Computed values

| Formula | Space group | Case | Theory | Remark | Result | lab value |
|---|---|---|---|---|---|---|
| Ba1 Be3 O4 | No. 190 | - | MACE-MPA-0 (machine-learned potential) | - | shear modulus (VRH average) 68.13 GPa; E_VRH 173.2 GPa; elastic tensor component C11 251.6 GPa; elastic tensor component C12 94.63 GPa; elastic tensor component C13 50.98 GPa; elastic tensor component C33 244.1 GPa | - |
| rock-salt GaN | - | - | GFN1-xTB (tight binding) | - | shear modulus (VRH average) 64.83 GPa; E_VRH 163.0 GPa; elastic tensor component C11 203.0 GPa; elastic tensor component C12 66.45 GPa; elastic tensor component C44 62.63 GPa; Poisson's ratio (Hill) 0.257 | GaN (P63mc): Young's modulus 308 GPa (single crystal), Poisson's ratio 0.183 (298 K); GaN (wurtzite, P63mc): shear modulus 121 GPa (single crystal, indentation) |
| As3 Sb1 | No. 6 | - | GGA-PBEsol | - | shear modulus (VRH average) 29.55 GPa; E_VRH 74.41 GPa; Poisson's ratio (Hill) 0.259; longitudinal sound speed in the polycrystalline material 3.837 km s⁻¹; v_t (polycrystal) 2.188 km s⁻¹; Debye temperature derived from elastic moduli 253.4 K | - |
| ZrTiS4 | P-3m1 | - | optB88-vdW | - | shear modulus (VRH average) 27.61 GPa; E_VRH 67.82 GPa; elastic tensor component C11 140.9 GPa; elastic tensor component C12 29.66 GPa; elastic tensor component C13 11.77 GPa | - |
| Sc5FeN6 | P-3m1 | - | PET-OMat-S (machine-learned potential) | - | shear modulus (VRH average) 142.9 GPa; E_VRH 344.7 GPa; elastic tensor component C11 388.5 GPa; elastic tensor component C12 113.0 GPa; elastic tensor component C13 88.66 GPa; elastic tensor component C33 401.8 GPa | - |
| Co1 Fe1 Mn1 Ni5 | No. 25 | - | PET-OMat-S (machine-learned potential) | - | shear modulus (VRH average) 89.73 GPa; E_VRH 229.7 GPa; Poisson's ratio (Hill) 0.280; longitudinal sound speed in the polycrystalline material 5.830 km s⁻¹; v_t (polycrystal) 3.224 km s⁻¹; Debye temperature derived from elastic moduli 478.9 K | - |
| Au2 Cu1 In1 Sb1 | No. 156 | - | PET-OMAD-S (machine-learned potential) | - | shear modulus (VRH average) 10.59 GPa; E_VRH 30.60 GPa; elastic tensor component C11 121.5 GPa; elastic tensor component C12 94.39 GPa; elastic tensor component C13 67.69 GPa; elastic tensor component C33 130.2 GPa | - |
| VGeGa | Fdd2 | - | SevenNet-l3i5 (machine-learned potential) | - | shear modulus (VRH average) 55.63 GPa; E_VRH 148.8 GPa; Poisson's ratio (Hill) 0.337; longitudinal sound speed in the polycrystalline material 5.580 km s⁻¹; v_t (polycrystal) 2.767 km s⁻¹; Debye temperature derived from elastic moduli 377.2 K | - |
| Co4 Nb1 W1 | No. 187 | - | PET-OMat-S (machine-learned potential) | - | shear modulus (VRH average) 98.56 GPa; E_VRH 256.5 GPa; elastic tensor component C11 378.6 GPa; elastic tensor component C12 142.9 GPa; elastic tensor component C13 135.1 GPa; elastic tensor component C33 351.7 GPa | - |
| Al1 Ba2 O6 Ta1 | No. 225 | - | GGA-PBEsol | - | shear modulus (VRH average) 105.2 GPa; E_VRH 263.3 GPa; elastic tensor component C11 276.8 GPa; elastic tensor component C12 125.9 GPa; elastic tensor component C44 131.5 GPa | - |
| Mo1 Si3 Ti3 W2 | No. 107 | - | PET-MAD-S 1.6 (machine-learned potential) | - | shear modulus (VRH average) 69.16 GPa; E_VRH 181.3 GPa; elastic tensor component C11 258.0 GPa; elastic tensor component C12 117.7 GPa; elastic tensor component C13 111.7 GPa; elastic tensor component C33 239.4 GPa | - |
| S1 Se1 Zr1 | No. 164 | at 2 GPa | rev-vdW-DF2 | - | shear modulus (VRH average) 31.24 GPa; E_VRH 77.33 GPa; elastic tensor component C11 127.1 GPa; elastic tensor component C12 27.54 GPa; elastic tensor component C13 20.22 GPa; elastic tensor component C33 70.91 GPa | - |
| Ga1 O3 Sc1 | No. 161 | - | MACE-MPA-0 (machine-learned potential) | - | shear modulus (VRH average) 75.17 GPa; E_VRH 196.3 GPa; elastic tensor component C11 303.6 GPa; elastic tensor component C12 149.8 GPa; elastic tensor component C13 99.75 GPa; elastic tensor component C33 237.5 GPa | - |
| Ba2 Ca1 O6 Te1 | No. 87 | - | PET-OMAD-S (machine-learned potential) | doubtful: the cell is unstable against strain in DFT | shear modulus (VRH average) 45.47 GPa; E_VRH 119.8 GPa; elastic tensor component C11 188.2 GPa; elastic tensor component C12 75.70 GPa; elastic tensor component C13 62.63 GPa; elastic tensor component C33 206.0 GPa | - |
| B8 Fe1 Mn1 | No. 10 | - | PET-OMat-S (machine-learned potential) | - | shear modulus (VRH average) 186.1 GPa; E_VRH 449.5 GPa | - |
| quaternary Heusler CrFeCoGa | - | - | PET-OMat-S (machine-learned potential) | - | shear modulus (VRH average) 33.25 GPa; E_VRH 91.62 GPa; elastic tensor component C11 126.2 GPa; elastic tensor component C12 124.0 GPa; elastic tensor component C44 105.7 GPa; Poisson's ratio (Hill) 0.378 | - |